Relaxed structures from a DFT study of N on Si's site at the Si core of the 90° Shockley partial in SiC (F-43m)

They can include metastable forms and reference structures, such as a clean host or a free molecule. Learned potentials proposed many of the starting structures, and made any amorphous part.

The defect in the dipole's cell (C288NSi287, charge +3), relaxed in r2SCAN:
576
Lattice="15.0888 -15.1411 0.0158 16.9147 15.1411 -0.0209 0 0 12.3218" pbc="T T T"
Si 17.424 -12.243 0.021
C 12.051 -10.416 0.012
C 17.382 -10.377 0.01
Si 13.828 -9.775 0.011
C 8.446 -7.879 0.019
C 13.824 -7.883 0.008
Si 10.248 -7.254 0.006
Si 15.605 -7.248 0.007
C 15.648 -5.361 0.003
C 20.93 -5.38 0.005
Si 22.704 -4.785 0.021
Si 6.666 -4.66 0.015
C 22.758 -2.902 0.022
C 27.852 -2.922 0.006
C 6.686 -2.695 0.016
Si 2.895 -2.182 0.012
C 2.64 -0.293 0.015
N 5.641 0.591 0.039
C 5.759 2.114 0.013
C 27.265 2.157 0.005
Si 29.035 2.83 -0.006
C 12.827 4.724 0
C 18.149 4.742 -0.002
C 23.546 4.687 0.028
Si 25.349 5.329 0.005
Si 14.61 5.361 -0.001
Si 19.951 5.366 0.003
C 9.324 7.211 -0.001
C 14.628 7.242 0.003
C 19.98 7.277 0.002
Si 11.097 7.837 0.018
Si 16.4 7.886 -0.002
Si 21.774 7.91 0.008
C 11.081 9.701 0.046
C 16.375 9.778 -0.005
C 21.778 9.845 -0.001
Si 12.83 10.348 0.004
Si 18.142 10.417 -0.007
C 18.056 12.312 -0.015
Si 14.476 12.905 -0.018
Si 23.54 2.758 0.064
Si 24.528 -2.325 0.169
C 25.06 -0.501 0.606
C 26.595 -0.496 1.316
C 5.372 -0.105 1.355
C 13.049 -12.935 1.547
C 20.015 -10.363 1.529
C 16.489 -7.876 1.547
C 21.771 -7.886 1.539
Si 12.931 -7.259 1.55
Si 18.258 -7.241 1.546
C 12.974 -5.357 1.548
C 18.295 -5.365 1.542
Si 9.398 -4.702 1.534
Si 14.779 -4.731 1.545
Si 20.071 -4.748 1.544
C 20.153 -2.866 1.537
C 3.881 -2.758 1.547
C 9.47 -2.793 1.508
C 14.883 -2.839 1.543
Si 11.343 -2.194 1.53
Si 16.701 -2.204 1.535
Si 5.672 -2.081 1.503
C 22.171 -0.38 1.486
C 11.6 -0.303 1.515
C 16.922 -0.318 1.519
Si 13.431 0.328 1.522
Si 18.755 0.315 1.494
Si 30.171 0.315 1.509
Si 3.415 0.399 1.549
Si 8.395 0.498 1.515
C 13.603 2.209 1.53
C 18.949 2.203 1.524
C 3.217 2.256 1.542
C 8.36 2.3 1.523
Si 15.403 2.847 1.531
Si 20.789 2.809 1.53
Si 10.169 2.896 1.535
C 10.186 4.746 1.536
C 15.479 4.733 1.537
C 20.842 4.717 1.541
C 26.241 4.666 1.54
Si 6.679 5.408 1.519
Si 11.97 5.359 1.542
Si 17.269 5.372 1.537
C 17.294 7.267 1.538
C 22.671 7.265 1.55
Si 13.744 7.864 1.544
Si 19.08 7.903 1.539
C 13.718 9.743 1.546
C 19.066 9.811 1.534
Si 15.469 10.393 1.535
Si 20.85 10.458 1.536
C 15.384 12.282 1.522
Si 17.121 12.931 1.523
C 16.905 14.826 1.514
Si 14.798 -12.285 1.556
C 14.733 -10.402 1.551
Si 11.128 -9.809 1.554
Si 16.491 -9.754 1.554
C 11.133 -7.893 1.551
Si 23.544 -7.296 1.551
Si 7.55 -7.235 1.561
C 23.545 -5.452 1.557
C 7.571 -5.289 1.554
Si 25.296 -4.842 1.623
Si 21.929 -2.27 1.551
Si 26.971 -2.333 1.554
Si 26.264 2.726 1.552
Si 4.924 2.93 1.553
Si 22.651 5.332 1.566
C 11.978 7.222 1.553
C 25.269 -2.999 1.713
C 24.381 2.109 1.655
Si 23.92 0.232 1.867
C 9.087 -0.304 3.006
C 29.291 -0.337 3.011
Si 21.338 0.271 3.015
Si 27.402 0.264 2.962
C 15.703 -12.92 3.093
Si 17.433 -12.261 3.111
C 12.048 -10.424 3.091
C 17.385 -10.389 3.093
Si 13.827 -9.78 3.091
Si 19.134 -9.745 3.093
C 8.444 -7.882 3.099
C 13.825 -7.888 3.088
C 19.131 -7.883 3.084
Si 15.606 -7.25 3.088
Si 20.894 -7.265 3.083
Si 10.243 -7.247 3.093
C 15.65 -5.364 3.083
C 20.907 -5.414 3.083
C 10.273 -5.325 3.089
Si 22.675 -4.843 3.09
Si 12.093 -4.717 3.089
Si 17.436 -4.731 3.082
Si 6.658 -4.635 3.087
C 22.682 -3.019 3.086
C 27.858 -2.905 3.101
C 12.176 -2.811 3.094
C 17.538 -2.845 3.076
C 6.66 -2.616 3.075
Si 2.892 -2.188 3.086
Si 14.027 -2.2 3.084
Si 19.33 -2.22 3.074
Si 8.616 -2.148 3.054
C 2.647 -0.294 3.08
C 14.237 -0.312 3.079
C 19.541 -0.332 3.051
Si 0.817 0.336 3.07
Si 10.853 0.346 3.087
Si 16.078 0.325 3.066
Si 6.02 0.579 3.124
C 10.987 2.223 3.066
C 16.261 2.211 3.068
C 21.652 2.16 3.093
C 27.241 2.163 3.065
C 5.795 2.397 3.086
Si 18.075 2.843 3.067
Si 29.026 2.819 3.063
Si 12.775 2.853 3.075
Si 7.541 3.005 3.07
C 12.831 4.727 3.081
C 18.15 4.739 3.074
C 23.542 4.686 3.128
C 7.564 4.827 3.061
Si 25.348 5.325 3.088
Si 9.337 5.401 3.078
Si 14.612 5.362 3.079
Si 19.952 5.362 3.08
C 9.338 7.247 3.08
C 14.628 7.243 3.082
C 19.979 7.274 3.079
Si 11.109 7.845 3.1
Si 16.399 7.885 3.079
Si 21.774 7.909 3.085
C 11.097 9.695 3.127
C 16.372 9.775 3.074
C 21.774 9.847 3.076
Si 12.833 10.356 3.092
Si 18.137 10.412 3.073
C 18.051 12.307 3.06
Si 14.474 12.915 3.055
Si 23.528 2.758 3.184
Si 24.363 -2.348 3.266
C 23.847 -0.513 3.729
Si 8.122 0.528 4.337
C 22.305 -0.499 4.4
C 26.741 -0.381 4.548
C 13.036 -12.939 4.624
Si 14.795 -12.294 4.633
C 14.731 -10.407 4.632
C 20.02 -10.349 4.642
Si 11.146 -9.787 4.633
Si 16.492 -9.761 4.634
C 11.144 -7.881 4.63
C 16.488 -7.882 4.628
C 21.775 -7.867 4.627
Si 12.937 -7.253 4.627
Si 23.549 -7.277 4.638
Si 7.542 -7.232 4.637
Si 18.257 -7.246 4.626
C 12.98 -5.356 4.622
C 18.292 -5.372 4.623
C 23.55 -5.428 4.643
C 7.552 -5.286 4.633
Si 20.066 -4.76 4.622
Si 9.375 -4.682 4.634
Si 14.782 -4.729 4.622
C 20.14 -2.889 4.617
C 3.828 -2.815 4.623
C 14.889 -2.84 4.617
C 9.412 -2.749 4.641
Si 21.912 -2.326 4.608
Si 26.968 -2.273 4.631
Si 11.307 -2.168 4.65
Si 16.702 -2.203 4.615
Si 5.592 -2.138 4.618
C 5.202 -0.257 4.618
C 16.916 -0.316 4.605
Si 13.427 0.339 4.637
Si 18.732 0.319 4.594
Si 30.156 0.312 4.571
Si 3.43 0.36 4.634
C 3.242 2.243 4.627
C 13.619 2.218 4.614
C 18.936 2.208 4.611
C 8.414 2.333 4.572
Si 15.414 2.849 4.611
Si 20.768 2.822 4.617
Si 26.334 2.806 4.638
Si 4.952 2.936 4.645
Si 10.188 2.91 4.606
C 15.484 4.735 4.617
C 20.833 4.725 4.625
C 26.276 4.712 4.623
C 10.205 4.766 4.61
Si 22.643 5.342 4.648
Si 6.686 5.427 4.612
Si 11.981 5.373 4.625
Si 17.27 5.368 4.616
C 11.987 7.234 4.636
C 17.291 7.26 4.618
C 22.664 7.266 4.63
Si 13.751 7.868 4.625
Si 19.072 7.89 4.619
C 13.725 9.742 4.626
C 19.048 9.79 4.613
Si 15.471 10.397 4.614
Si 20.824 10.427 4.616
C 15.386 12.289 4.6
Si 17.125 12.933 4.601
C 16.908 14.827 4.585
Si 25.308 -4.825 4.682
C 25.286 -2.974 4.738
C 11.564 -0.278 4.68
C 24.554 2.143 4.741
Si 24.99 0.259 4.953
C 7.803 -0.282 5.993
Si 21.511 0.263 6.044
Si 8.331 -2.151 6.112
Si 19.342 -2.217 6.149
C 19.627 -0.334 6.095
C 29.374 -0.339 6.127
Si 16.088 0.326 6.144
Si 27.571 0.264 6.082
C 21.683 2.162 6.135
Si 7.572 2.957 6.127
C 7.569 4.801 6.138
C 18.05 12.306 6.147
Si 14.483 12.908 6.143
C 15.707 -12.922 6.173
Si 17.443 -12.268 6.177
C 12.053 -10.419 6.173
C 17.39 -10.389 6.174
Si 13.83 -9.777 6.172
Si 19.137 -9.726 6.173
C 8.442 -7.874 6.179
C 13.827 -7.885 6.167
C 19.137 -7.862 6.169
Si 10.244 -7.249 6.168
Si 15.608 -7.248 6.167
Si 20.905 -7.24 6.167
C 15.651 -5.361 6.162
C 20.931 -5.374 6.168
C 10.279 -5.333 6.158
Si 22.706 -4.781 6.182
Si 6.603 -4.692 6.176
Si 12.099 -4.725 6.16
Si 17.438 -4.729 6.162
C 22.759 -2.898 6.183
C 27.858 -2.916 6.168
C 6.53 -2.789 6.173
C 12.201 -2.83 6.155
C 17.544 -2.842 6.155
Si 2.891 -2.194 6.174
Si 14.042 -2.201 6.156
C 2.653 -0.299 6.189
C 14.282 -0.315 6.152
Si 0.822 0.332 6.162
Si 6.044 0.379 6.192
C 16.265 2.213 6.153
C 27.266 2.157 6.167
C 5.861 2.263 6.157
C 11.057 2.341 6.152
Si 18.073 2.846 6.151
Si 23.539 2.758 6.225
Si 29.037 2.828 6.156
Si 12.818 2.9 6.156
C 18.147 4.738 6.159
C 23.544 4.687 6.189
C 12.86 4.762 6.164
Si 25.346 5.331 6.166
Si 9.341 5.397 6.151
Si 14.627 5.38 6.161
Si 19.946 5.358 6.164
C 9.341 7.244 6.158
C 14.637 7.256 6.165
C 19.968 7.26 6.163
Si 11.108 7.856 6.179
Si 16.404 7.89 6.159
Si 21.756 7.889 6.168
C 11.089 9.715 6.207
C 16.373 9.78 6.156
C 21.738 9.799 6.159
Si 12.836 10.356 6.165
Si 18.137 10.412 6.154
Si 24.53 -2.323 6.33
Si 10.907 0.498 6.283
C 25.062 -0.499 6.767
Si 8.801 0.521 7.339
C 26.597 -0.494 7.477
C 9.417 -2.729 7.621
C 22.17 -0.379 7.647
C 8.436 2.328 7.639
C 13.052 -12.936 7.709
Si 14.803 -12.288 7.709
C 14.735 -10.403 7.711
C 20.027 -10.363 7.703
Si 11.127 -9.809 7.713
Si 16.494 -9.757 7.708
C 11.134 -7.895 7.707
C 16.491 -7.877 7.707
C 21.775 -7.876 7.704
Si 12.933 -7.261 7.706
Si 23.548 -7.287 7.711
Si 7.545 -7.23 7.723
Si 18.26 -7.241 7.708
C 12.978 -5.362 7.7
C 18.296 -5.364 7.705
C 23.547 -5.444 7.719
C 7.555 -5.281 7.714
Si 9.378 -4.671 7.674
Si 14.781 -4.731 7.701
Si 20.071 -4.746 7.707
C 20.153 -2.865 7.699
C 3.842 -2.803 7.723
C 14.89 -2.839 7.696
Si 21.929 -2.269 7.712
Si 26.973 -2.33 7.715
Si 11.35 -2.167 7.678
Si 16.706 -2.202 7.693
Si 5.62 -2.147 7.748
C 11.74 -0.307 7.727
C 16.933 -0.315 7.677
Si 13.499 0.329 7.707
Si 18.76 0.315 7.653
Si 30.18 0.315 7.673
Si 3.479 0.367 7.727
C 3.256 2.242 7.702
C 13.633 2.217 7.697
C 18.952 2.204 7.686
Si 26.263 2.726 7.712
Si 20.789 2.808 7.692
Si 4.972 2.919 7.678
Si 15.419 2.852 7.697
Si 10.195 2.956 7.683
C 15.488 4.738 7.701
C 20.842 4.716 7.703
C 26.24 4.668 7.7
C 10.213 4.797 7.699
Si 22.65 5.331 7.729
Si 6.691 5.418 7.677
Si 11.988 5.385 7.703
Si 17.272 5.372 7.699
C 11.99 7.244 7.716
C 17.292 7.264 7.701
C 22.668 7.261 7.712
Si 13.752 7.876 7.706
Si 19.074 7.894 7.701
C 13.724 9.752 7.709
C 19.052 9.796 7.698
Si 15.473 10.398 7.698
Si 20.829 10.433 7.698
C 15.39 12.286 7.687
Si 17.128 12.932 7.687
C 16.917 14.825 7.681
Si 25.298 -4.836 7.785
C 5.345 -0.249 7.837
C 24.38 2.11 7.816
C 25.271 -2.995 7.875
Si 23.92 0.233 8.028
C 9.049 -0.264 9.072
Si 27.401 0.264 9.122
Si 17.438 -12.256 9.239
C 17.386 -10.388 9.25
Si 13.826 -9.779 9.248
Si 19.138 -9.749 9.244
C 13.824 -7.888 9.246
C 19.132 -7.886 9.25
Si 20.895 -7.268 9.246
Si 10.243 -7.245 9.242
Si 15.605 -7.25 9.245
C 15.65 -5.363 9.242
C 20.907 -5.416 9.248
C 10.275 -5.32 9.224
Si 12.099 -4.724 9.236
Si 17.436 -4.729 9.242
C 22.681 -3.02 9.249
C 12.194 -2.827 9.23
C 17.539 -2.844 9.237
Si 14.044 -2.2 9.236
Si 19.33 -2.218 9.236
Si 8.614 -2.116 9.196
C 19.542 -0.331 9.214
C 29.288 -0.336 9.17
Si 0.821 0.339 9.238
Si 10.869 0.348 9.219
Si 16.107 0.325 9.235
Si 21.339 0.272 9.177
C 10.993 2.233 9.218
C 16.271 2.213 9.236
C 27.241 2.163 9.225
C 5.828 2.354 9.242
Si 18.08 2.845 9.232
Si 29.025 2.819 9.221
Si 12.78 2.856 9.231
Si 7.578 2.967 9.18
C 12.836 4.732 9.242
C 18.153 4.741 9.238
C 7.572 4.805 9.212
Si 25.348 5.327 9.248
Si 9.339 5.405 9.232
Si 14.615 5.365 9.24
Si 19.954 5.363 9.243
C 14.631 7.246 9.245
C 9.337 7.25 9.244
C 19.981 7.275 9.241
Si 16.401 7.887 9.241
Si 21.775 7.91 9.248
C 16.375 9.778 9.239
C 21.776 9.847 9.24
Si 18.14 10.415 9.236
C 18.057 12.311 9.233
Si 14.474 12.916 9.217
C 15.709 -12.919 9.252
C 12.048 -10.424 9.25
C 8.445 -7.88 9.258
Si 22.674 -4.844 9.253
Si 6.662 -4.635 9.266
C 27.858 -2.904 9.263
C 6.664 -2.628 9.279
Si 2.901 -2.19 9.259
C 2.673 -0.293 9.266
C 14.298 -0.315 9.252
C 21.652 2.161 9.256
Si 23.528 2.759 9.346
C 23.542 4.687 9.29
Si 11.11 7.847 9.261
C 11.097 9.697 9.29
Si 12.834 10.357 9.254
Si 24.362 -2.348 9.428
Si 6.015 0.546 9.426
C 23.846 -0.514 9.891
Si 8.226 0.496 10.536
C 22.305 -0.5 10.563
C 26.738 -0.383 10.707
Si 30.146 0.312 10.729
C 8.392 2.315 10.723
Si 10.165 2.897 10.75
C 16.897 14.829 10.743
C 13.034 -12.938 10.783
Si 14.792 -12.288 10.787
C 14.728 -10.404 10.79
C 20.022 -10.37 10.805
Si 11.146 -9.786 10.791
Si 16.488 -9.757 10.788
C 11.143 -7.879 10.784
C 16.486 -7.879 10.787
C 21.775 -7.889 10.789
Si 12.937 -7.254 10.785
Si 23.545 -7.287 10.8
Si 7.55 -7.234 10.8
Si 18.255 -7.245 10.785
C 12.98 -5.358 10.779
C 18.29 -5.371 10.784
C 23.547 -5.436 10.807
C 7.572 -5.289 10.795
Si 20.064 -4.761 10.784
Si 25.305 -4.83 10.844
Si 9.398 -4.695 10.773
Si 14.782 -4.731 10.781
C 20.139 -2.89 10.78
C 3.88 -2.761 10.802
C 9.47 -2.782 10.754
C 14.891 -2.842 10.778
Si 21.911 -2.327 10.77
Si 26.965 -2.275 10.792
Si 11.345 -2.199 10.774
Si 16.704 -2.202 10.778
C 11.6 -0.31 10.784
C 16.928 -0.316 10.778
Si 13.447 0.328 10.78
Si 18.738 0.319 10.761
Si 3.37 0.421 10.813
C 13.606 2.209 10.776
C 18.939 2.21 10.776
C 3.221 2.264 10.785
Si 15.408 2.847 10.775
Si 20.77 2.824 10.781
Si 26.334 2.806 10.798
Si 4.942 2.923 10.773
C 15.481 4.734 10.78
C 20.836 4.729 10.787
C 26.277 4.712 10.783
C 10.195 4.751 10.77
Si 22.645 5.345 10.811
Si 6.688 5.4 10.761
Si 11.971 5.362 10.782
Si 17.271 5.371 10.779
C 11.982 7.225 10.798
C 17.296 7.266 10.78
C 22.67 7.272 10.793
Si 13.747 7.863 10.786
Si 19.081 7.902 10.781
C 13.723 9.738 10.788
C 19.067 9.81 10.777
Si 15.47 10.396 10.777
Si 20.852 10.454 10.779
C 15.384 12.288 10.764
Si 17.121 12.934 10.764
C 25.284 -2.978 10.9
Si 5.67 -2.101 10.869
C 24.554 2.143 10.902
C 5.345 -0.1 11.143
Si 24.988 0.259 11.114
C 8.766 -0.258 12.213
Si 21.512 0.263 12.207
Si 27.566 0.263 12.242
C 15.698 -12.917 12.331
Si 19.13 -9.725 12.329
C 19.134 -7.864 12.326
Si 20.904 -7.247 12.325
C 10.286 -5.341 12.317
Si 12.104 -4.731 12.322
Si 17.436 -4.729 12.323
C 12.206 -2.835 12.316
C 17.541 -2.842 12.319
Si 8.577 -2.159 12.29
Si 14.042 -2.207 12.318
Si 19.341 -2.217 12.311
C 14.265 -0.32 12.317
C 19.629 -0.335 12.26
C 29.367 -0.341 12.286
Si 0.789 0.342 12.315
Si 16.081 0.323 12.309
Si 10.801 0.373 12.298
C 10.96 2.234 12.305
C 16.259 2.211 12.315
C 21.684 2.162 12.297
Si 18.071 2.848 12.313
Si 7.528 2.868 12.277
Si 12.767 2.851 12.314
C 7.529 4.728 12.303
Si 9.319 5.356 12.31
